DFT results

CuF6MgNa (space group P312, No. 149), (11-20) surface, slab thickness = 5.1 Å by r2SCAN+rVV10 (remark: doubtful: the run may have ended in a false, metastable or unconverged electronic or spin state) => total magnetic moment per atom 0.00 μB/atom
CoNiTa (space group I4mm, No. 107) by r²SCAN => total magnetic moment per atom 0.21 μB/atom